When the Σ5 (310)[001] symmetric tilt grain boundary in rutile TiO2 is calculated with PBEsol (remark: not checked against measurements; may depend on the cell's size), the γ_GB is 0.902 J/m².
We ran r2SCAN+rVV10 on a free-standing (001) film of 8 cation layers cut from non-polar orthorhombic (Pbcn) Hf0.5Zr0.5O2 (indexed on a 5.0 × 5.7 × 5.2 Å cell, Hf and Zr in alternate planes, bare) (remark: not checked against measurements) and found that its average bond distance in metal layer 1 counting inward from the surface (mean of top and bottom) is 2.025 Å, its average bond distance in metal layer 2 counting inward from the surface (mean of top and bottom) is 2.085 Å, its average bond distance in metal layer 3 counting inward from the surface (mean of top and bottom) is 2.091 Å and its average bond distance in metal layer 4 counting inward from the surface (mean of top and bottom) is 2.089 Å.
We ran r2SCAN on a Ga atom (bonded to 4 O; 2.70 Å from the defect) at interstitial H (charge +1; as a hydroxyl; nearest metals Ga at 2.4 Å, Zn at 2.5 Å, Ga at 2.7 Å, Ga at 3.4 Å and Zn at 3.5 Å) in amorphous InGaZnO4 of low density (5.24 g/cm³) (remark: not checked against measurements; a learned potential made the glass; without the cell's charged background, about 0.2 eV higher per unit of positive charge; with the core hole its sign may differ) and found that its initial-state Ga 1s core-level shift (CLS) from the mean Ga binding energy in the defect-free film is 0.35 eV and its Ga 1s binding energy shift in the initial-state approximation, relative to the same atom without the defect is 0.17 eV.
When an O atom (bonded to H and C, and to Zr of the surface; donating an H bond to O) of intact adsorbed MeOH on OH-terminated m-ZrO₂(-111) (4.5 bridging OH nm⁻²) (coverage 0.75 per nm²) is calculated with PBEsol ΔSCF on r2SCAN+rVV10 geometries (remark: its lab check passed, but had no case like this; a bond of the surface opens), the O 1s binding energy (referenced to the vacuum level of the adsorbate-free surface, calibrated to one measured line) is 537.39 eV and the O 1s chemical shift referenced to the substrate's own O 1s line is 2.56 eV.
We ran LAK ΔSCF on r2SCAN geometries on an O atom (neighbours Zn at 1.93 Å (which has 4 O), Zn at 1.97 Å (3 O), In at 2.18 Å (5 O), In at 2.34 Å (5 O); 2.77 Å from the defect) at an O vacancy (charge 0; the missing O was bonded to 2 In and 1 Zn; nearest metals Zn at 1.7 Å, In at 1.7 Å, In at 2.1 Å, In at 3.2 Å and In at 3.4 Å) in amorphous In-Zn-O with In:Zn = 1:1 (remark: not checked against measurements; a learned potential made the glass) and found that its oxygen 1s core-level binding energy minus its mean value in the film without defects is 0.19 eV.
We ran PBE0-D3(BJ)//ωB97X-D3(BJ) on gaseous SbH2(SH) (name: dihydrido(sulfanyl)antimony) (remark: not checked against measurements) and found that its vertical ionization energy is 9.46 eV, its adiabatic IP is 8.87 eV, its adiabatic electron affinity (AEA) is 0.53 eV and its vertical detachment energy (VDE) of the anion is 1.28 eV.
We ran r2SCAN on r2SCAN+rVV10 geometries on a C atom (in CH3Al; bonded to 3 H and Al) of the adsorbed product of the step O-H* + O-AlMe2* → (O)2AlMe* + CH4 (earlier: AlMe3 monomer binds at O-H and loses Me as CH4) on hydroxylated α-Al2O3(0001), with 15.3 bridging OH per nm² (coverage 0.73 per nm²) (remark: the product may have lower forms) and found that its net Bader charge of the carbon atom in the ground state is -0.64 e, its final-state partial charge on C from Bader analysis, including the charge of the core hole is -1.35 e and its ΔN_Bader of the adsorbate (core-hole state minus ground state, overestimates charge transfer) is 0.12.
When Se on O's site in alpha-quartz SiO2 [P3221] (net spin 1 μB at charge +1 and 0 μB at charge 0) is calculated with DD-r2SCAN (remark: such values missed their lab check), the relaxation energy in charge state +1, from the equilibrium geometry of charge state 0 is 1.06 eV, the S (q = +1, from the q = 0 geometry) is 20, the effective harmonic phonon energy of the q = +1 potential energy curve in the +1/0 configuration coordinate diagram is 43 meV, the relaxation energy in charge state 0, from the equilibrium geometry of charge state +1 is 1.09 eV, the S (q = 0, from the q = +1 geometry) is 19 and the effective harmonic phonon energy of the q = 0 potential energy curve in the +1/0 configuration coordinate diagram is 46 meV.
When a short-circuited capacitor of tetragonal P4mm BaTiO₃(001) with Ir-terminated IrAl(001) electrodes (17 cation planes thick, ending in BaO, CsCl-type IrAl strained to fit the film, abrupt single-domain model, planes counted from the interface that the polarization points away from) is calculated with r2SCAN+rVV10 (remark: not checked against measurements; the electrode is strained by up to 6.2%), the Bader charge averaged over the cations in cation plane 7 is 1.57 e, the Bader charge averaged over the cations in cation plane 8 is 2.28 e, the Bader charge averaged over the cations in cation plane 9 is 1.57 e, the Bader charge averaged over the cations in cation plane 10 is 2.28 e, the Bader charge averaged over the cations in cation plane 11 is 1.56 e and the Bader charge averaged over the cations in cation plane 12 is 2.28 e.
When cobalt incorporated on the silicon sublattice (Co_Si) in 4H-carborundum (on the 2b site with 4 C neighbours at a mean 1.89 Å) is calculated with r2SCAN with HSE06 band edges (remark: less sure for a partly filled d or f shell; the host's gap may be too narrow; this method missed its lab check), the (+1/0) charge transition level above the VBM is 1.31 eV, the (+1/0) charge transition level below the CBM is 1.83 eV, the (0/−1) charge transition level above the VBM is 1.72 eV, the (0/−1) charge transition level below the CBM is 1.42 eV, the (−1/−2) charge transition level above the VBM is 2.21 eV and the (−1/−2) charge transition level below the CBM is 0.93 eV.
We ran r2SCAN-D4/SMD//B3LYP-D4 on the Ga–P bond-breaking reaction of the GaP model cluster Ga(OH)₂(H₂O)-PH₂ with AcOH in water (3 further explicit waters, etchant at 1 mol/L, a path on which the metal first binds the new group) (remark: this method missed its lab check; the metal has fewer neighbors than in many solids, so may react far more easily than its film; the metal may hold too few waters; ωB97M-V's barriers on metals are below measured ones) and found that its maximum Gibbs energy rise from the reactants or any minimum to a later transition state at 25 °C is 56.5 kJ mol⁻¹ and its log10 of the Eyring rate constant per bond (s⁻¹) at 25 °C and 1 M etchant is 2.9.
When a Si dangling bond (backed by three N) with As in place of the Si near the interface of SiO2 on Si3N4 (2.0 Å into the amorphous Si3N4 from interface 1) is calculated with HSE06 (remark: one site in one model; a metastable level; the defect moves or rebonds away from this site; this method missed its lab check), the thermodynamic charge-state transition energy (-1/-2) measured from the valence band top of amorphous Si₃N₄ is 3.09 eV.
When gaseous Rh(Me-amd) (name: (N,N'-dimethylacetamidinato)rhodium) is calculated with ωB97M-V//ωB97X-D3(BJ) (remark: a ground state's spin is unsure), the Rh 5s character of the added electron's orbital in the geometry-optimised anion is 71 %, the N 2p character of the added electron's orbital in the geometry-optimised anion is 5 %, the fraction of the excess-electron orbital not spanned by the occupied free-atom shells at the anion equilibrium geometry is 20 % and the r_rms of the extra electron's orbital in the relaxed anion is 2.7 Å.
When a freestanding 0.93 nm (111) film of NiSi₂ (nickel disilicide) [Fm-3m, #225] (9 atomic layers, both faces Si-terminated and cut 0.78 Å above the next Ni layer, 300 K, current along [1-21]) is calculated with PBEsol on rescaled r2SCAN geometries (remark: not checked against measurements), the ballistic-limit G/W is 6.77 G₀/nm, the ballistic conductance normalised to cross-sectional area is 0.562 ×10¹⁵ S/m², the Sharvin conductance per unit area relative to the bulk value is 0.924 and the conductivity relative to bulk at the same constant relaxation time is 0.932.
When the reaction Ru(C6H6)(chd) → C12H13Ru* + H* (by C-H scission; Ru(C6H6)(chd) = (benzene)(1,3-cyclohexadiene)ruthenium) at a full inhibitor layer of bis(dimethylamino)dimethylsilane (bound by SiMe2(NMe2)2 → SiC6H17N2* + ½ H2; 1.9 per nm²) on bare (0001) face of ruthenium (1.57 nm² cell) is calculated with optB88-vdW//r2SCAN+rVV10 (remark: not checked against measurements; the inhibitors move aside, over an unknown barrier), the reaction energy from the separated reactants to the adsorbed products is -0.37 eV.
We ran HSE06 on r2SCAN+rVV10 geometries on 2H-WSe2 (P63/mmc) with As on 2.08% of the Se sites (6.7×10²⁰ cm⁻³) (bulk layered crystal, periodic array of neutral dopants, at the undoped r2SCAN+rVV10 lattice, no spin-orbit coupling) (remark: this method missed its lab check) and found that its conductivity effective mass of the undoped host with the same number of holes in the rigid-band model is 0.778 mₑ and its unscreened plasma frequency ħω_p (rigid-band model of the undoped host, same hole density) is 1.09 eV.
We ran PBEsol + Boltzmann transport on CsCl-type IrAl(110) under a thin melt-quenched TaN layer (layer of 43 atoms per nm², mean of 2 samples, 101 Å² surface cell) (remark: the same calculation in r2SCAN missed its lab check on pure metals; a learned potential made the layer; a wider cell would probably scatter more) and found that its diffusivity of surface scattering, 1 - p (0 if perfectly specular) is 0.411, its one surface's contribution to (ρ − ρ_0)d in a thick film, averaged over all current directions is 16.78 μΩ cm nm, its surface-scattering contribution to the resistivity–thickness product per surface, thick-film limit, current along [001] is 11.55 μΩ cm nm and its surface-scattering contribution to the resistivity–thickness product per surface, thick-film limit, current along [1-10] is 21.84 μΩ cm nm.
When Zn(C2H5)2 adsorbed on Mo(110) precovered with 14.3 Zn per nm² (1.12 nm² cell) is calculated with optB88-vdW//rev-vdW-DF2 (remark: the same calculation in rev-vdW-DF2 missed its lab check on clean surfaces; an adsorbed state may be short-lived; it may split as it lands), the shift in adsorption energy vs. the clean surface (positive if weaker) is 0.98 eV.
We ran RPBE on one Mo adatom on pristine θ-TaN(0001) with Ta termination (unreacted with the surface) (remark: the same calculation in r2SCAN+rVV10 missed its lab check) and found that its energy required to remove the adatom from the surface to vacuum as a free atom is 4.76 eV.
When the gas-phase reaction Al(hfac)(CH3)2 → Al(CH3)2 + hfac (hfac: hexafluoroacetylacetonate) is calculated with a collision-limit estimate on PBE0-D3(BJ) with Lindemann falloff (remark: not checked against measurements), the log10 of the upper-bound first-order rate constant (s⁻¹) at 300 °C under 100 Pa of N₂ is -30.6.
We ran rev-vdW-DF2 on CHCHCHCHCCHCHCH* dissociation into CHCHCHCHC* and CHCHCH* on the Al-terminated θ-CuAl₂(001) surface (remark: not checked against measurements) and found that its reaction energy relative to isolated adsorbed species, without coadsorbate interactions is -0.10 eV.
When the gas-phase dissociative electron attachment e⁻ + PH2(OSiMe3) → PH2 + OSiMe3⁻ is calculated with CCSD(T)//ωB97X-D3(BJ) (remark: not checked against measurements), the reaction threshold energy from thermochemistry at 0 K is 0.94 eV.
When the gas-phase dissociation AlH2(NEt2)⁻ → AlH2 + NEt2⁻ is calculated with ωB97M-V//ωB97X-D3(BJ) (remark: not checked against measurements; the ion is at best metastable), the energy of dissociation at 0 K is 3.26 eV.
We ran DD-RSH-CAM on oxygen incorporated on the nitrogen sublattice (O_N) in ordered In₀.₁₂₅Al₀.₈₇₅N [Cm, #8] (an ordered alloy, on the 4b site with 3 Al + 1 In neighbours at a mean 1.92 Å) (remark: a lower state may be missing; a charge may not be stable; this method missed its lab check on levels) and found that its PL FWHM (300 K, hole capture, initial charge 0) is 0.69 eV.
When the reaction SiH3CH3* → SiH2CH3* + H* on W(110) is calculated with harmonic transition-state theory on RPBE//rev-vdW-DF2 (remark: it probably has a faster way to split), the log10(k_f/s⁻¹) at 200 °C is 12.7, the log10(k_f/s⁻¹) at 300 °C is 12.8, the log10(k_f/s⁻¹) at 400 °C is 12.8, the 300 °C reverse rate constant per site at unit coverages, log10(k/s⁻¹) is 9.6 and the log10 of the reactive sticking coefficient at 300 °C is 0.0.
When Ni3 Sb1 [Pmmn, #59] (r2SCAN structure, axes a < c < b) is calculated with HSE06 + Boltzmann transport with a constant relaxation time (remark: the same calculation in r2SCAN missed its lab check on Hall coefficients for a constant mean free path), the initial slope dρ_H/dB of the ordinary Hall resistivity for B ∥ a at 295 K (negative if electron-like) is 1.70 ×10⁻¹⁰ m³/C, the ordinary R_H (B ∥ b, B → 0, 295 K) is -0.304 ×10⁻¹⁰ m³/C, the normal Hall coefficient at 295 K in a weak magnetic field parallel to c (negative for n-type conduction) is 0.007 ×10⁻¹⁰ m³/C and the directional mean of the ordinary Hall coefficient for ω_cτ ≪ 1 at 295 K (R_H < 0 for electrons) is 0.468 ×10⁻¹⁰ m³/C.
When a bilayer of WSSe (Se-W-S from the bottom) on WSe2 in AbA CbC stacking (sites lettered from the bottom, anions in capitals, strained to a common lattice) is calculated with rev-vdW-DF2 (remark: not checked against measurements; sensitive to the choice of valence shells), the energy relative to AbA BaB stacking is 28.95 meV per unit cell and the interlayer separation measured between the facing planes of atoms is 3.330 Å.
We ran r2SCAN+rVV10 on a wurtzite-type AlN(0001) capacitor with C-terminated TaC(111) electrodes at zero bias (8 cation planes thick, rock-salt TaC strained to fit the film, abrupt single-domain model) (remark: not checked against measurements) and found that its lower principal misfit strain in the electrode fitted to the film (+ tensile, − compressive) is -1.5 % and its higher principal misfit strain in the electrode fitted to the film (+ tensile, − compressive) is -1.5 %.
When monoclinic (P21/c) Hf0.5Zr0.5O2 with Sr on 9.38% of the cation sites and compensating vacancies on 4.69% of the O sites (stress-free, one quasi-random Zr15Hf14Sr3O61 cell) is calculated with r2SCAN+rVV10 (remark: not checked against measurements), the energy referenced to the polar Pca21 structure is -16.4 meV per formula unit.
When the solution-phase reaction HF + Ge(OH)₂(GeH₃)₂ → GeH₄ + GeF(OH)₂(GeH₃) (solvent: water) (undissociated molecules at 1 mol/L in pure water, no explicit solvent) is calculated with DLPNO-CCSD(T)/CBS//B3LYP-D4 plus ωB97M-V/SMD solvation (remark: checked against only a few measurements; the continuum hydrates HF too weakly), the Gibbs free energy change for the reaction at 25 °C is -48.6 kJ mol⁻¹.
When the gas-phase ion-pair formation e⁻ + HfMe2 → HfMe⁺ + CH3⁻ + e⁻ is calculated with ωB97M-V//ωB97X-D3(BJ) (remark: not checked against measurements; the spin-orbit correction may lower a closed shell slightly too much; spin-contaminated), the reaction threshold energy from thermochemistry at 0 K is 9.35 eV.
We ran RPBE//rev-vdW-DF2 on hfac* + CH₃OH* → Hhfac* + CH₃O* on Rh(111) (Hhfac: hexafluoroacetylacetone (enol), hfac: hexafluoroacetylacetonate) (remark: a lower minimum lies just before the saddle; no saddle was found on the path) and found that its energy of the highest point on the proposed path relative to the reactants adsorbed separately is 0.35 eV.